First-principles data

Compound; Symmetry; Theory; Dimensionless Fröhlich coupling strength for electrons; Electron-polaron binding energy Eb [meV]; Polaron effective mass m*p (electron) [m_e]; Fröhlich coupling constant α for holes; Polaron binding energy for holes [meV]; Polaron-renormalized hole effective mass [m_e]
beta-cadmium indium selenide; No. 82; r2SCAN+rVV10 and r2SCAN; 0.457; 11; 0.15; 0.945; 23; 0.71